We ran optB88-vdW//rev-vdW-DF2 on the reaction Rh(acac)(cod)* → Rh(acac)* + cod* on Rh(211) precovered with 1.1 acac per nm² (1.78 nm² cell, acac: acetylacetonate, cod: 1,5-cyclooctadiene) (remark: the same calculation in rev-vdW-DF2 missed its lab check on clean surfaces' barriers; the barrier may be far too high, as the path may not begin at the reactant's lowest pose; close to its periodic image, so may depend on the cell's size; the clean surface was searched harder than the layer; DFT didn't follow the whole path) and found that its change in apparent activation energy relative to the clean surface, both measured from the gas phase is 0.47 eV.
When the surface step Co(CO)$_{3}$(NO)(ads) → Co(CO)$_{3}$(ads) + NO(ads) on Al/Co-terminated CoAl(110) with a preadsorbed C$_{2}$H$_{5}$ coverage of 3.3 nm⁻² (surface cell area 0.91 nm²) is calculated with optB88-vdW//rev-vdW-DF2 (remark: the same calculation in rev-vdW-DF2 missed its lab check on clean surfaces' barriers; the barrier may be too high, as the path starts above the reactants' lowest state; the program warned about an electronic state; the clean surface's value is doubtful), the change in apparent activation energy relative to the clean surface, both measured from the gas phase is 0.39 eV.